Computed values

Q: What does DFT-r2SCAN give for Rb2CdSnTe4 (I-42m)?
A: The m_h* (harmonic average over directions) is 0.765 m_e.

Q: What does DFT (LDA) give for In-site Pb in Zr5In2Sn (I4/mcm, tetragonal) (1 in 8) (remark: doubtful: it includes the strain energy of another functional's geometry)?
A: The substitutional energy is -0.25 eV.

Q: What does r2SCAN+rVV10 give for Co substituting for Au in LaAuO3 (P21/m) (1 in 6)?
A: The net μ_spin per cell is 2 Bohr magnetons and the largest atomic spin magnetic moment is 1.732 Bohr magnetons.

Task: estimate the optB88-vdW result for Rh-site Pd (next to 1 Co and 6 La) in La6Rh2CoPt (R3, rhombohedral) (1 in 8) (remark: doubtful: it includes the strain energy of another functional's geometry).
Answer: substitutional energy 0.03 eV

Task: estimate the OFR2 result for Pt3TeS5 (Cm).
Answer: average DOS within approximately ±0.2 eV of the Fermi level 0.077 states/eV per atom

Task: estimate the DFT-PBEsol result for BaPdN (P42/mmc).
Answer: average DOS within approximately ±0.4 eV of the Fermi level 0.408 states/eV per atom

Task: estimate the DFT-r2SCAN result for Rh3Cu4 (I4/mmm).
Answer: average DOS within approximately ±0.2 eV of the Fermi level 0.933 states/eV per atom

Task: estimate the r2SCAN+D3(BJ) result for BiSbP2Te6 (Cm, monoclinic).
Answer: V/N 30.9 Å^3/atom

Task: estimate the PET-OMat-S (machine-learned potential) result for neutral antisite Au on the Sn sublattice in AuSn2Sb (R-3m, rhombohedral) (28-atom cell, from the pure elements).
Answer: formation enthalpy 0.32 eV

Q: What does DFT-r2SCAN give for YScIn4N6 (C2/m, monoclinic)?
A: The aggregate shear-wave velocity V_S is 3.796 km/s and the Θ_D (elastic) is 536.6 K.

Task: estimate the DFT-HSE06 result for the (10-10) surface of ScGaO3 (P63/mmc, hexagonal) (11.4 Å film).
Answer: calculated E_g^dir 3.153 eV

Q: What does HISS give for Be-site Ga in K2SrBe2F8 (R-3m, rhombohedral) (1 in 8)?
A: The calculated widest band gap in the vicinity of the Fermi level is 6.081 eV, the calculated energy gap between occupied and unoccupied states is 2.772 eV and the net μ_spin per cell is 1 Bohr magnetons.

Task: estimate the DFT-HSE06 result for the (110) surface of MoRu2Ni2 (I4mm, tetragonal) (7.4 Å film).
Answer: average DOS within approximately ±0.2 eV of the Fermi level 0.900 states/eV per atom

Task: estimate the DFT-r2SCAN result for the (100) surface of Y8FeGa2 (C2/m) (8.5 Å film).
Answer: E_vac − E_F 3.05 eV

Q: What does PBEsol+U give for half-Heusler HoNiBi?
A: The magnetization M is 1.18 μ_B/atom.

Q: What does DFT-PBEsol give for MgMnAu2 (Fm-3m, cubic)?
A: The magnetization M is 1.01 μ_B/atom.

Q: What does PET-MAD-S 1.6 (machine-learned potential) give for SnGeSe2S (P21, monoclinic) (remark: doubtful: it includes the strain energy of another functional's geometry)?
A: The energy relative to the composition-weighted average of SnGeSe3 and SnGeS3 in their P21/c forms is 4.877 meV atom⁻¹.

Task: estimate the PET-OMat-S (machine-learned potential) result for Ti6HfCN6 (R3m).
Answer: elastic modulus C44 170.1 GPa and Voigt-Reuss-Hill Poisson ratio ν_VRH 0.248

Task: estimate the vdW-DF3-opt2 result for HfNbNiGe2 (C2/m, monoclinic).
Answer: average DOS within approximately ±0.4 eV of the Fermi level 0.508 states/eV per atom

Task: estimate the r2SCAN+D3(BJ) result for the (010) surface of SrHOBr (C2/m) (6.4 Å film).
Answer: surface energy γ 0.55 J/m²

Task: estimate the BLYP result for the (11-20) surface of TaV3Ga2C2 (P3m1, trigonal) (7.4 Å film) (remark: doubtful: it includes the strain energy of another functional's geometry).
Answer: surface energy γ 2.12 J/m²

Q: What does r2SCAN+D3(BJ) give for a neutral Bi vacancy (site 3 of 3) in Sc2Bi3SbTe9 (P1) (30-atom cell) (remark: doubtful: the moment doesn't fit the electron count, so bands are partly filled on this k-mesh)?
A: The net μ_spin per cell is 0.835 Bohr magnetons and the largest atomic spin magnetic moment is 0.208 Bohr magnetons.

Q: What does DFT-r2SCAN give for a neutral F vacancy (next to 2 Li and 2 Mn) in Li2MnF5 (C2/c) (32-atom cell, from the pure elements)?
A: The formation enthalpy is 4.46 eV.

Task: estimate the DFT (LDA) result for neutral antisite Sc on the Sb sublattice (site 3 of 3) in ScSb3Se6 (P1, triclinic) (30-atom cell, from the pure elements) (remark: doubtful: it includes the strain energy of another functional's geometry).
Answer: formation enthalpy -3.52 eV